Computed values

PET-OMAD-S (machine-learned potential) gives Ag8Sn (I4/mmm) an elastic constant C44 of 41.02 GPa, a Poisson's ratio (Hill average) of 0.361, a longitudinal speed of sound in a polycrystal of 3.756 km/s, a transverse speed of sound in a polycrystal of 1.751 km/s and an elastic Debye temperature of 227.1 K. MACE-MPA-0 (machine-learned potential) gives ZnCdTe2 (P-4m2) an elastic constant C44 of 21.57 GPa, a Poisson's ratio (Hill average) of 0.328, a longitudinal speed of sound in a polycrystal of 3.334 km/s, a transverse speed of sound in a polycrystal of 1.688 km/s and an elastic Debye temperature of 175.4 K. hybrid DFT (HSE06) gives Rb2SeCl6 (Fm-3m) an elastic constant C44 of 7.40 GPa, a Poisson's ratio (Hill average) of 0.267, a longitudinal speed of sound in a polycrystal of 2.643 km/s, a transverse speed of sound in a polycrystal of 1.490 km/s and an elastic Debye temperature of 159.7 K. rigid-ion Morse (force field) gives ilmenite-type CaSnO3 an elastic constant C44 of 64.32 GPa, a Poisson's ratio (Hill average) of 0.297, a longitudinal speed of sound in a polycrystal of 6.593 km/s, a transverse speed of sound in a polycrystal of 3.541 km/s and an elastic Debye temperature of 496.0 K. Experimentally, CaSnO3 (orthorhombic, Pnma) has a longitudinal speed of sound of 6.97 km/s (polycrystal). Experimentally, CaSnO3 (perovskite structure, Pnma) has a transverse speed of sound of 3.87 km/s (polycrystal).